{"formula": "pre-reaction complex of the gas-phase protolysis YCl3 + (CH3)3CNH2 → Y((CH3)3CNH)Cl2 + HCl", "case": "singlet state", "xc": "ωB97X-D3(BJ)", "ΔS with respect to the free reactants at 298 K and 1 bar [J/(mol K)]": -159.9, "sum of Hirshfeld charges on the atoms of the first reactant [e]": -0.35}
{"formula": "pristine Ir(111) slab", "case": "band of the Ir-F stretch of F bonded to Ir (mixed with the skeletal bend at B bonded to two F and Ir; one mode per cell) at the reacting site before the step F* + BF2* → BF3 (earlier: BF3 dissociates at its bond to F), cell covering 1.0 square nanometres", "xc": "rev-vdW-DF2", "remark": "such values missed their lab check in r2SCAN+rVV10", "band position (harmonic approximation) [cm⁻¹]": 510}
{"formula": "α-Al2O3", "case": "C–vacancy complex (C_O–V_O), charge -1, C1 symmetry, atom: the defect's C, with 4 Al as neighbours", "xc": "DFT (r2SCAN)", "Einstein frequency along the stiffest axis (all other atoms fixed) [cm⁻¹]": 982, "middle principal Einstein frequency of the atom with the rest of the lattice held fixed [cm⁻¹]": 813, "single-atom vibrational frequency in the softest direction with all other atoms frozen [cm⁻¹]": 588}
{"formula": "oxygen vacancy (V_O) close to the interface of arsenic-terminated In0.5Ga0.5As(001) with Al2O3", "case": "interface 1 (upper In0.5Ga0.5As(001), As-terminated, against Al2O3) + 1.8 Å into a-Al2O3, site with 4 bonded Al", "xc": "DFT (r2SCAN)", "remark": "one site in one model; shallow levels aren't counted", "stable charge from the valence band maximum to the conduction band minimum of In0.5Ga0.5As [e]": 0.00}